Simulation summary

[PBEsol ΔSCF on r²SCAN geometries] C-type Y2O3, N_{O}–V_{O} center, charge -1, atom: O with 4 Y at 2.25 to 2.29 Å, 3.2 Å from the defect (remark: such values missed their lab check): O 1s binding energy shift with respect to the pristine bulk = -0.33 eV
[DD-PBE0] holes self-trapped as a peroxide in the +2 charge state in amorphous indium zinc oxide (In:Zn atomic ratio 2:1), within a few angstroms of one oxygen site at the valence band top, originally bonded to indium at 2.02 and 2.03 Å and zinc at 2.34 Å, Fermi level at the conduction band bottom, relative to the film without the defect (remark: a learned potential made the glass; not checked against measurements, and a related check on crystals missed; one site in one model; includes a lasting rearrangement of the glass): ΔE_f (charge +2) = 2.72 eV
[HSE06 hybrid DFT] wurtzite ZnO, point defect V_{Zn}, μ_tot(q = -1) = 1 μB, μ_tot(q = -2) = 0 μB (remark: such values missed their lab check): energy released on relaxing charge state -1 from the equilibrium geometry of charge state -2 to its own = 0.54 eV, Huang–Rhys factor for lattice relaxation after the charge-state change -2 → -1, evaluated in charge state -1 = 16, effective vibrational energy ħΩ of the charge -1 state along the -1/-2 configuration coordinate = 25 meV, energy released on relaxing charge state -2 from the equilibrium geometry of charge state -1 to its own = 0.86 eV, Huang–Rhys factor for lattice relaxation after the charge-state change -1 → -2, evaluated in charge state -2 = 23, effective vibrational energy ħΩ of the charge -2 state along the -1/-2 configuration coordinate = 32 meV
[HSE06 (partly with r²SCAN force constants) + T-matrix and Boltzmann transport] wurtzite AlN in #186, point defect Cl_{i}, q = +1, w/o free-carrier scattering, directional avg. (remark: the same calculation in r2SCAN missed its lab check on dopants that give free carriers; the defect's scattering is probably a little low): lattice thermal conductivity at 300 K for a defect concentration of 1 × 10¹⁷ cm⁻³ = 339 W m-1 K-1, phonon heat conductivity for 1 × 10¹⁸ defects per cubic centimetre at 300 K = 329 W m-1 K-1, κ_ph (T = 300 K, n_def = 1 × 10¹⁹ cm⁻³) = 268 W m-1 K-1, κ_ph (T = 300 K, N_def = 1 × 10²⁰ cm⁻³) = 130 W m-1 K-1, k_L (300 K, defect conc. 1e21 cm⁻³) = 42.0 W m-1 K-1
[optB86b-vdW on r²SCAN geometries] TaN in #187, point defect Si_{N} (remark: not checked against measurements; may not be converged with the cell's size): heat of solution of silicon (references: bulk Si, N2) = 6.07 eV
[ωB97M-V//ωB97X-D3(BJ)] gaseous W(PH3), name: (phosphine)tungsten (remark: not checked against measurements; a ground state's spin is unsure; the neutral has a lower form): VEA = 0.24 eV, adiabatic electron affinity EA_ad (anion undergoes rearrangement) = 2.15 eV
[r2SCAN meta-GGA] amorphous oxide with a metal composition of In:Ga:Zn = 1:1:2, O atom (bonded to 3 In and 1 Ga; to 3 In and 1 Zn without the defect; 3.89 Å from the defect) at an O vacancy holding one H (charge -1; as H on metal; the missing O was bonded to 1 In, 1 Ga and 2 Zn; nearest metals Zn at 2.1 Å, In at 2.3 Å, Zn at 2.3 Å, Ga at 2.5 Å and Ga at 3.4 Å) (remark: not checked against measurements; a learned potential made the glass; metals trap two of the electrons, and in HSE06 such forms are almost never as stable as charge +1; includes a lasting rearrangement of the glass; without the cell's charged background, about 0.2 eV higher per unit of positive charge; with the core hole its sign may differ): initial-state contribution to the O 1s binding energy shift from the average over O atoms in the defect-free film = -0.20 eV, initial-state O 1s core-level binding energy shift relative to the same atom in the defect-free structure = -0.44 eV
[HSE06 hybrid DFT] polar orthorhombic (Pca21) ZrO2 with Zn on 9.38% of the cation sites and compensating vacancies on 4.69% of the O sites, fully relaxed Zr29Zn3O61 supercell, one special quasi-random structure (remark: not checked against measurements): bulk modulus (Voigt–Reuss–Hill average) = 195 GPa, Hill average of the shear modulus, μ_H = 85 GPa